Simulation summary

ZrSi2O6 (C2/c) was studied in r2SCAN with HSE06's edges, where its Schottky barrier for electrons against Ru(0001) by r2SCAN with HSE06's edges equals 1.41 eV and its Schottky barrier for holes against Ru(0001) by r2SCAN with HSE06's edges equals 5.38 eV.